* rhombohedral As2CaGe2 [#166]: r2SCAN+rVV10 length of lattice vector a 3.935 angstrom, c-axis lattice parameter 24.80 angstrom, crystallographic density D_x 5.020 g/cm³, avg. NN distance r_NN 2.664 angstrom, mean spacing of neighbouring layers 8.268 angstrom